Computed values

## CoSi in P213, B20 structure, in tension along [110], other stresses relaxed
r2SCAN meta-GGA results
interatomic distance for the most elongated Co–Co neighbor pair under 0% tensile strain: 2.695 Å
interatomic distance for the most elongated Co–Co neighbor pair under 1% tensile strain: 2.719 Å
interatomic distance for the most elongated Co–Co neighbor pair under 2.5% tensile strain: 2.756 Å
interatomic distance for the most elongated Co–Co neighbor pair under 5% tensile strain: 2.819 Å
interatomic distance for the most elongated Co–Co neighbor pair under 7.5% tensile strain: 2.886 Å
interatomic distance for the most elongated Co–Co neighbor pair under 10% tensile strain: 2.959 Å